Simulation summary

| formula | space group | system | theory | remark | result |
|---|---|---|---|---|---|
| AlSb | F-43m | Ru substituting for Al, 1 in 16 | DFT (LDA) | - | net spin magnetic moment per cell 0.990 Bohr magnetons; highest spin moment of any atom 0.446 Bohr magnetons |
| MgMoN2 | P6_3/mmc, hexagonal | Ag_Mo defect, 1 in 8 | r²SCAN+rVV10 | - | net spin magnetic moment per cell 2.947 Bohr magnetons; highest spin moment of any atom 0.388 Bohr magnetons |
| GdFeO3-type O3VY | - | Ba_Y defect, 25% Ba | SCAN+rVV10 | - | net spin magnetic moment per cell 7 Bohr magnetons; highest spin moment of any atom 1.738 Bohr magnetons |
| BiCsF6Rb2 | R3, rhombohedral | neutral H_i defect, 40-atom cell | MS0 | doubtful | net spin magnetic moment per cell 0.000 Bohr magnetons; highest spin moment of any atom 0.000 Bohr magnetons |
| Mo3SeTe7V | P3m1, trigonal | Br_Te defect (site 6 of 7), 1 in 21 | CAM-B3LYP | - | net spin magnetic moment per cell 2 Bohr magnetons; highest spin moment of any atom 1.120 Bohr magnetons |
| CaRuO4 | I41/amd | Na substituting for Ca, 1 in 6 | DFT (r2SCAN) | doubtful | net spin magnetic moment per cell 0.005 Bohr magnetons; highest spin moment of any atom 0.875 Bohr magnetons |
| RbLi2InCl6 | R-3 | neutral Cl vacancy, 30-atom cell | r²SCAN+D3(BJ)-ATM | - | net spin magnetic moment per cell 1 Bohr magnetons; highest spin moment of any atom 0.297 Bohr magnetons |
| Al2GaInP4 | P222_1, orthorhombic | Si_P defect (next to 4 Al), 1 in 16 | DD-r²SCANH | doubtful | net spin magnetic moment per cell 1 Bohr magnetons |
| F7HK2Ti | P2_1/m, monoclinic | Bi_Ti defect, 1 in 4 | r²SCAN+D3(BJ) | doubtful: it relaxed to a cell whose proportions differ from the given one's by over 8% | net spin magnetic moment per cell 1 Bohr magnetons; highest spin moment of any atom 0.175 Bohr magnetons |
| Ge2N2O | Cm, monoclinic | Ir_Ge defect, 1 in 12 | MS-B86bl | - | net spin magnetic moment per cell 1 Bohr magnetons; highest spin moment of any atom 0.557 Bohr magnetons |
| Ba2LaRuO6 | P-1 | Se substituting for O (site 3 of 3), 1 in 24 | TASK | not the ground state | net spin magnetic moment per cell 11.97 Bohr magnetons; highest spin moment of any atom 2.185 Bohr magnetons |
| Br5Cs3Li2 | Imm2, orthorhombic | neutral Li_i defect, 30-atom cell | r²SCAN+rVV10 | - | net spin magnetic moment per cell 1 Bohr magnetons; highest spin moment of any atom 0.107 Bohr magnetons |
| BeMgP4Si2 | I-4, tetragonal | Sb_Si defect (site 2 of 2), 1 in 10 | DFT-PBEsol | doubtful: the moment doesn't fit the electron count, so bands are partly filled on this k-mesh | net spin magnetic moment per cell 0.631 Bohr magnetons; highest spin moment of any atom 0.059 Bohr magnetons |
| Cs2GeSe3 | C2/m, monoclinic | I_Se defect (site 1 of 3), 1 in 18 | BEEF-vdW | - | net spin magnetic moment per cell 1.001 Bohr magnetons; highest spin moment of any atom 0.123 Bohr magnetons |
| HfS6Sn2 | - | Bi_Sn defect in a sheet, 1 in 8 | DFT (r2SCAN) | doubtful | net spin magnetic moment per cell 0.500 Bohr magnetons; highest spin moment of any atom 0.046 Bohr magnetons |
| SiO2 (silica) | P6_322, hexagonal | Re_Si defect, 25% Re | WC | - | net spin magnetic moment per cell 1 Bohr magnetons |
| HfO8Ti2V | Cm, monoclinic | N_O defect (site 2 of 8), 1 in 32 | DFT (r2SCAN) | - | net spin magnetic moment per cell 3 Bohr magnetons; highest spin moment of any atom 0.776 Bohr magnetons |
| Mn2CoAl | F-43m | Cd substituting for Al, 1 in 8 | r²SCAN+rVV10 | doubtful: the run may have ended in a false, metastable or unconverged electronic or spin state | net spin magnetic moment per cell 63 Bohr magnetons; highest spin moment of any atom 3.657 Bohr magnetons |
| Br3CdIn | Pnma, orthorhombic | Te_Br defect (2-fold site), 1 in 24 | DFT-PBEsol | doubtful: the moment doesn't fit the electron count, so bands are partly filled on this k-mesh | net spin magnetic moment per cell 0.667 Bohr magnetons; highest spin moment of any atom 0.155 Bohr magnetons |
| AlIn3Se6 | Cm, monoclinic | Hg_In defect (4-fold site), 1 in 12 | r²SCAN+rVV10 | doubtful | net spin magnetic moment per cell 1 Bohr magnetons |
| CuGaO4Pd | Imma, orthorhombic | neutral V_Ga defect, 28-atom cell | vdW-DF | - | net spin magnetic moment per cell 3 Bohr magnetons; highest spin moment of any atom 0.399 Bohr magnetons |
| 15R-silicon carbide | R3m, rhombohedral | Pt_Si defect (site 4 of 5), 1 in 35 | DFT (r2SCAN) | - | net spin magnetic moment per cell 2 Bohr magnetons |
| AlB2InN4 | Pmm2, orthorhombic | neutral V_B defect, 32-atom cell | DFT (r2SCAN) | - | net spin magnetic moment per cell 2.999 Bohr magnetons |
| Cu2HfRb2Te4 | C222, orthorhombic | Bi_Te defect, 1 in 16 | DFT-PBEsol | - | net spin magnetic moment per cell 1 Bohr magnetons; highest spin moment of any atom 0.185 Bohr magnetons |